DFT results

| crystal | symmetry | system | theory | distance between the In-As neighbours that the load stretches most (at 0% tensile strain) [Å] | distance between the In-As neighbours that the load stretches most (at 1% tensile strain) [Å] | distance between the In-As neighbours that the load stretches most (at 2.5% tensile strain) [Å] | distance between the In-As neighbours that the load stretches most (at 5% tensile strain) [Å] | distance between the In-As neighbours that the load stretches most (at 7.5% tensile strain) [Å] | distance between the In-As neighbours that the load stretches most (at 10% tensile strain) [Å] |
|---|---|---|---|---|---|---|---|---|---|
| AsIn | F4̄3m | tensile axis ∥ [210], all other σ_ij = 0 | r2SCAN | 2.646 | 2.651 | 2.660 | 2.678 | 2.699 | 2.722 |